Computed values

At the HSE06 level, substitutional Tc on the Ti site in antiferrodistortive SrTiO3 (charge -1, spin 1, about C2h symmetry, nucleus: Ti with 6 O at 1.92 to 1.99 Å, 3.9 Å from the atom with the most spin, mean of 2 alike) (remark: hardly checked against measurements for such a metal; some of the distortion may be the host's own) shows a ⁴⁷Ti isotropic hyperfine coupling constant of 1.28 MHz and an axial component of the ⁴⁷Ti hyperfine tensor, (A∥ − a_iso)/2 of -0.14 MHz.